Computed values

| Formula | Space group | System | Functional | Remark | Result |
|---|---|---|---|---|---|
| NbAl₃ (niobium trialuminide) | I4/mmm | D0₂₂, uniaxial tension along [001], other stresses relaxed | DFT (r2SCAN) | - | transverse strain (along [100], at 1% tensile strain) -0.1 %; transverse strain (along [100], at 2.5% tensile strain) -0.3 %; transverse strain (along [100], at 5% tensile strain) -0.5 %; transverse strain (along [100], at 7.5% tensile strain) -0.7 %; transverse strain (along [100], at 10% tensile strain) -0.9 %; transverse strain (along [100], at 12.5% tensile strain) -1.0 % |
| bare rutile SnO2(110) | - | ordered monolayer of the thiol C11H24S (R-SH → RS* + H*, R = undecyl, H* on a surface anion), 2.33 molecules per nm², 1 per cell | rev-vdW-DF2 | this kind of calculation missed its lab check; sensitive to the slab's thickness; such changes were mostly too negative | change in work function on coating (the step in the vacuum level, with no band bending) -1.16 eV |
| amorphous InGaZnO₄ with 6.9 OH groups/nm² | - | C atom (in C6H17HfN2O; bonded to 2 H, N and C; C-N 1.49 Å, C-C 1.52 Å) of the adsorbed product of the step O-Hf(NEtMe)3* + H2O → O-Hf(NEtMe)2(OH)* + HNEtMe (earlier: Hf(NEtMe)4 binds at O-H and loses NEtMe as HNEtMe), adsorbed at an areal density of 0.86/nm² | HSE06 ΔSCF on r²SCAN+rVV10 geometries | its lab check passed, but had no case like this; one small patch, and a learned potential made the glass; the surface is metastable, as it has a lower form; the product may have lower forms | core-level C 1s binding energy (from the vacuum level of the adsorbate-free surface, calibrated to one measured line) 290.21 eV |
| surface reaction CH₃OH(ads) → CH₃(ads) + OH(ads) on CH₂CHCH₂-covered Mo(321) (2.7 CH₂CHCH₂ per nm²) | - | periodic surface cell of 1.11 square nanometres | r²SCAN+rVV10//rev-vdW-DF2 | the same calculation in rev-vdW-DF2 missed its lab check on clean surfaces' barriers; a structure isn't fully relaxed; any barrier to entering the layer is left out | energy of the transition state relative to the gas-phase reactant -0.15 eV |
| CH₃C(CH)C(CH)CH₃* → CH₃C(C)C(CH)CH₃* + H* on Al/Ru-terminated RuAl(110) | - | - | optB88-vdW//rev-vdW-DF2 | the same calculation in rev-vdW-DF2 missed its lab check | activation barrier from the adsorbed reactant 0.15 eV |
| Ge dangling bond back-bonded to three Si atoms near the SiO₂/relaxed Si₀.₇₅Ge₀.₂₅(001) interface | - | 0.5 Å into the Si0.75Ge0.25 from interface 2, total charge 0, reaction: Ge• + HF → Ge-F + H | r²SCAN+rVV10 + transition-state theory with a kT/h prefactor | one path at one site in one model; not checked against measurements | log10 of the zero-point-corrected forward rate per second (at 125 °C) -7.8; log10 of the zero-point-corrected forward rate per second (at 400 °C) 0.9; log10 of the zero-point-corrected reverse rate per second (at 125 °C) 8.5; log10 of the zero-point-corrected reverse rate per second (at 400 °C) 10.5 |
| Sn interstitial in a-SiBCN with 8% H | - | for q = +4, averaged over cells with only the lowest-energy site of each counted | DFT (r2SCAN) | this method missed its lab check; the glass is a bond-switching model; the guest binds to a flaw of the glass in some cells | distance from Sn to its nearest atom 2.26 Å |
| SiO₂(101) in the α-cristobalite structure, with 2.4 trimethylsilyl ether (OSiMe3) groups and 2.4 OH per nm² | - | reaction O-H* + InMe3 → O-InMe2* + CH4 (first ligand exchange), computational cell spanning 1.63 nm^2 | transition-state theory on HSE06-D3(BJ)//r²SCAN+rVV10 | r2SCAN+rVV10 missed its lab check on barriers | log10 of the rate of crossing the barrier in s⁻¹ (from the gas at 1 Torr, per free site, 100 °C) -1.6; log10 of the rate of crossing the barrier in s⁻¹ (from the gas at 1 Torr, per free site, 200 °C) -1.4; log10 of the rate of crossing the barrier in s⁻¹ (from the gas at 1 Torr, per free site, 300 °C) -1.3; log10 of the rate of crossing the barrier in s⁻¹ (from the gas at 1 Torr, per free site, 400 °C) -1.2; log10 of the rate constant of crossing the barrier in s⁻¹ (from the adsorbed state, 100 °C) 3.6; log10 of the rate constant of crossing the barrier in s⁻¹ (from the adsorbed state, 200 °C) 5.4 |
| a (001) superlattice of anatase TiO2 and SiO2 | - | 5 and 1 cation planes in turn, stress-free, space group C2, the ideal anatase cell's axes a ≤ b | DFT (LDA) | the same calculation in PBEsol on the r2SCAN+rVV10 structure missed its lab check; functionals give different space groups | optical permittivity along a 6.21; optical permittivity along b 6.21; optical permittivity along c 5.81 |
| β-Si₃N₄(0001) terminated with 6.0 NH₂ and 6.0 NH groups per nm² | - | reaction N-H* + N-Ti(NMe2)3* → (N)2Ti(NMe2)2* + HNMe2 (later ligand exchange; following N-H* + Ti(NMe2)4 → N-Ti(NMe2)3* + HNMe2; the grafted Ti is bonded to one NH of the surface), computational cell spanning 1.50 nm^2 | transition-state theory on HSE06-D3(BJ)//r²SCAN+rVV10 | r2SCAN+rVV10 missed its lab check on barriers; may be largely strain | log10 of the rate constant of crossing the barrier in s⁻¹ (100 °C) -2.5; log10 of the rate constant of crossing the barrier in s⁻¹ (200 °C) 0.7; log10 of the rate constant of crossing the barrier in s⁻¹ (300 °C) 2.8; log10 of the rate constant of crossing the barrier in s⁻¹ (400 °C) 4.3 |
| 4H-silicon carbide | - | vanadium replacing silicon complexed with a carbon monovacancy, 4H polytype, charge +2, spin 1/2, on the hexagonal site of C and the quasi-cubic site of Si, about Cs symmetry, nucleus: Si with 3 C at 1.84 to 1.86 Å, 2.94 Å from the atom with the most spin | PBEsol on HSE06 geometries | the isotropic part lacks core polarization | isotropic ²⁹Si hyperfine coupling a 3.97 MHz; axial ²⁹Si hyperfine coupling b (A∥ = a + 2b) -2.67 MHz |
| amorphous oxide of Ga and Zn in the atomic ratio 2:1 | - | O atom (bonded to 3 Ga; 2.63 Å from the defect) at an O vacancy holding two H (charge +2; as one H on metal and a hydroxyl; the missing O was bonded to 2 Ga and 1 Zn; nearest metals Zn at 1.7 Å, Ga at 1.8 Å, Ga at 3.1 Å, Ga at 3.3 Å and Ga at 3.3 Å) | LAK on r²SCAN geometries | such values missed their lab check; a learned potential made the glass; includes a lasting rearrangement of the glass | quadrupole coupling C_Q of ¹⁷O 4.22 MHz |
| monoclinic zirconia | P2₁/c | chlorine replacing oxygen complexed with silicon replacing zirconium, charge +1, on the O site with 3 Zr at 2.05 to 2.16 Å, atom: O with 1 Si at 1.71 Å and 3 Zr at 2.14 to 2.32 Å, 1.7 Å from the defect | r²SCAN ΔSCF | such values missed their lab check | core-level O 1s binding-energy shift (relative to the same site in the perfect crystal) 1.05 eV; core-level O 1s binding-energy shift (relative to the mean over O's sites in the perfect crystal) 1.28 eV; initial-state part of the O 1s shift (relative to the same site in the perfect crystal) 0.59 eV; final-state (screening) part of the O 1s shift (relative to the same site in the perfect crystal) 0.46 eV |
| in-plane migration of the substitutional Ge plus Ni-site vacancy pair along the Σ3 (111)[11̄0] symmetric tilt boundary of NiAl with the CsCl structure | - | - | DFT (PBEsol) | not checked against measurements | segregation energy from the same defect in bulk NiAl (negative if bound) -1.33 eV |
| amorphous Si2N2O | - | reaction Si-O + H2S → Si-SH + H-O of one molecule with one Si-O bond, at one 1.64 Å bond picked as typical, with the attacked Si bonded to 1 O and 3 N, and the leaving O to 2 Si at an angle of 133° to the bond | r²SCAN+rVV10 | this method missed its lab check on reaction energies; a learned potential made the glass; the attacked bond doesn't fully break | free energy of reaction (each gas at 1 bar, 25 °C) 3.09 eV; free energy of reaction (each gas at 1 bar, 400 °C) 3.76 eV; free energy of reaction (each gas at 1 bar, 900 °C) 4.61 eV |
| the aqueous cleavage of the Si-O bond of SiF3-OSiH3 (a cluster model of SiO2) by acid hydrolysis with H3O⁺ | - | 1 further explicit water, etchant at 1 mol/L, associative path | ωB97M-V/SMD//B3LYP-D4 | this method missed its lab check; a structure keeps a stray imaginary mode; with so few waters the separated reactants lie too high, so the etchant seems too reactive | electronic energy of the second intermediate relative to the separated reactants (adduct) 15.0 kJ/mol |
| wet-etch step in which HF in water breaks the Si-O bond of the SiO₂ cluster model SiF₃-OSi(OH)₃ | - | 1 extra explicit water, etchant concentration 1 mol dm⁻³, secondary associative pathway (the lowest path found is another) | r²SCAN-D4/SMD//B3LYP-D4 | this method missed its lab check; a structure keeps a stray imaginary mode | Gibbs energy barrier at 25 °C (largest rise from the reactants or any minimum reached first) 41.9 kJ/mol |
| MoS2 | P63/mmc | 2H polytype, in tension along [10-10], other stresses relaxed | r²SCAN+rVV10 | - | volume change (at 30% tensile strain) 18.3 % |
| aqueous H₂O₂ oxidation, with HCl participating, of the Si–Ge bond in a cluster mimicking SiGe (Si(GeH₃)₃-GeH₃) | - | 3 more explicit waters, c(etchant) = 1 mol/L, etchant preassembled, oxidation in one step | LC-ωPBE-D3(BJ)/SMD//B3LYP-D4 | this method missed its lab check; the change with temperature is unreliable; ωB97M-V's barriers for Ge and SiGe are far above those from measured etch rates | log10 of the Eyring rate per bond in s⁻¹ (80 °C, 1 mol/L of preassociated etchant) -15.1 |
| 2H-tungsten diselenide | P6₃/mmc | molybdenum replacing tungsten complexed with phosphorus replacing selenium, 2H polytype, at the measured lattice, charge 0, Cs symmetry, local vibrational mode: the highest of 3, mainly a stretch of Mo-P | RPBE | - | harmonic wavenumber 356 cm-1 |
| Nb(110) + 4.3 O/nm² (adsorbed on the bare surface) | - | in-plane supercell area: 0.92 nm2 | r²SCAN+rVV10 | from a provisional projection | mean ICOHP of the intact back bonds to Nb before the modification (surface Nb bonded to 1 O of the added atoms) -2.13 eV; mean ICOHP of the intact back bonds to Nb after the modification (surface Nb bonded to 1 O of the added atoms) -1.99 eV |
| Re migration along a Σ3 [11̄0](112) symmetric tilt boundary of bcc-W | - | - | DFT (PBEsol) | the same calculation in r2SCAN missed its lab check | energy of the substitutional Re above the most stable state of Re there 0.00 eV; energy of the pair of substitutional Re and a vacancy on W sites above the most stable state of Re there 2.99 eV |
| amorphous oxide of In and Zn in the atomic ratio 1:3 | - | O atom (bonded to 1 In and 3 Zn; 3.04 Å from the defect) at an O vacancy holding one H (charge -1; as H on metal; the missing O was bonded to 2 In and 1 Zn; nearest metals Zn at 1.9 Å, In at 2.1 Å, In at 2.2 Å, Zn at 2.6 Å and Zn at 2.9 Å) | DFT (r2SCAN) | not checked against measurements; a learned potential made the glass; it may ionize in a larger cell; metals trap two of the electrons, and in HSE06 such forms are almost never as stable as charge +1; without the cell's charged background, about 0.2 eV higher per unit of positive charge; with the core hole its sign may differ | initial-state O 1s binding-energy shift (relative to its element's mean in the defect-free film) 0.33 eV; initial-state O 1s binding-energy shift (relative to the same atom without the defect) 0.03 eV |
| Ta(NMe2)5 adsorbed on clean Ti(0001) | - | molecular adsorption, coverage 0.84 nm⁻² | rev-vdW-DF2 | the program warned about an electronic state; partly dissociated, with a bond stretched by over 18%; at best metastable, as a reacted form is lower in r2SCAN+rVV10 | shortest bond from adsorbate Ta to surface Ti 2.91 Å |
| RhCl(CO)2 adsorbed on Rh(211) precovered with 10.3 B per nm² | - | 1.07 nm² cell | r²SCAN+rVV10//rev-vdW-DF2 | the same calculation in rev-vdW-DF2 missed its lab check on clean surfaces; it may split as it lands; an adsorbed state may be short-lived; the slab's lower magnetic state isn't used | change in adsorption energy from the clean surface (positive if weaker) 0.44 eV |
| splitting of Al(CH₃)₃* into Al(CH₃)₂* and CH₃* on the aluminum-terminated (110) face of Al₃Ti already carrying 6.4 adsorbed iodine atoms per square nanometer | - | periodic surface cell of 1.4 square nanometres | rev-vdW-DF2 | this method missed its lab check on clean surfaces' barriers; the layer has a lower arrangement that the search missed; the layer rearranges into a higher form than its reference, and a lower one may exist | activation barrier from the adsorbed reactant 0.96 eV; energy of the transition state relative to the gas-phase reactant 0.45 eV |
| GaN (gallium nitride) | - | tin replacing gallium complexed with a fluorine interstitial, charge +1, spin 1/2, about C1 symmetry, nucleus: Ga with 4 N at 1.89 to 1.95 Å, 1.89 Å from the atom with the most spin | PBEsol on HSE06 geometries | the isotropic part lacks core polarization | isotropic ⁶⁹Ga hyperfine coupling a -88.6 MHz; axial ⁶⁹Ga hyperfine coupling b (A∥ = a + 2b) 2.03 MHz |
| adsorbate-free Ta(110) surface | - | ordered monolayer of the phosphonic acid C11H23O3P (R-PO(OH)2 → RPO3H* + ½ H2, R = undec-10-enyl), 4.35 molecules/nm², 1 per cell | rev-vdW-DF2 | - | number of gauche bonds in the tails 0 per cell; mean number of bonds to the surface 2 per molecule; mean bond length from the molecule's O to the surface's Ta 2.13 Å |
| bare Al(111) | - | ordered monolayer of the phosphonic acid C11H25O4P (R-PO(OH)2 → RPO3H* + ½ H2, R = 11-hydroxyundecyl), 4.84 molecules per nm², 1 per cell | rev-vdW-DF2 | this kind of calculation missed its lab check | monolayer thickness (from the uncoated surface's top atom to the molecules', not counting H) 15.5 Å |
| CuAl₂ (copper dialuminide) | I4/mcm | random substitution of aluminum by sulfur, 2.9 defects per 100 lattice sites, i.e. 4% of the Al sublattice | DFT (PBEsol) | many defects may have changed form on relaxing | density 4.50 g/cm³; volume change from the perfect crystal with as many sites (uncertain by 0.5 points or more) 0.1 % |
| (0001) twin boundary in WC-type TaN | - | T = 0 K, tension along the boundary normal with fixed in-plane cell, bicrystal of 16 sites, 2.9 Å wide at its narrowest, 11 Å boundary separation | DFT (r2SCAN) | not checked against measurements | change in the ideal tensile strength from the perfect crystal's (that being pulled the same way in its smallest cell) -27.5 % |
| amorphous In-Ga-Zn oxide (In:Ga:Zn = 1:2:1) | - | O atom (bonded to 2 Ga and 1 Zn; 2.85 Å from the defect) at an O vacancy (charge +2; the missing O was bonded to 1 In and 3 Ga; nearest metals In at 2.0 Å, Ga at 2.3 Å, Ga at 2.3 Å, Ga at 2.6 Å and Ga at 3.4 Å) | LAK on r²SCAN geometries | such values missed their lab check; a learned potential made the glass; includes a lasting rearrangement of the glass | quadrupole coupling C_Q of ¹⁷O 5.16 MHz |